Within vdW-DF-cx, a (0 0 1)-oriented CoPtNi surface in P2/m (d_slab = 19.2 Å) (remark: doubtful: it includes the strain energy of another functional's geometry) is found to have a specific surface energy of 2.2 J/m^2.
Within LDA, a (3 1 1)-oriented SrH2 surface in Fm-3m (d_slab = 10.6 Å) (remark: doubtful: it includes the strain energy of another functional's geometry) is found to have a specific surface energy of 0.9 J/m^2.
a (0 1 0)-oriented Na2SeO4 surface in Fddd (d_slab = 12.9 Å) was studied in PBE, where its specific surface energy equals 0.3 J/m^2.
a (0 1 0)-oriented HfSiO4 surface in Cmmm (d_slab = 9.8 Å) was studied in r²SCAN, where its specific surface energy equals 1.6 J/m^2.
Within PET-MAD-S 1.6 (machine-learned potential), a (1 0 0)-oriented MoGeSi surface in I4mm (d_slab = 4.9 Å) is found to have a specific surface energy of 2.3 J/m^2.
The (100) surface of CsRbO2 in Imm2 (6.3 Å film) was studied in r²SCAN, where its specific surface energy equals 0.4 J/m^2.
a (1 0 0)-oriented tetragonal HfO2 surface (d_slab = 19.7 Å) was studied in r2SCAN+D3(BJ)-ATM, where its specific surface energy equals 1.6 J/m^2.
Within SevenNet-l3i5 (machine-learned potential), the (11-20) surface of LiCrPBr in P3m1 (3.5 Å film) is found to have a specific surface energy of 0.5 J/m^2.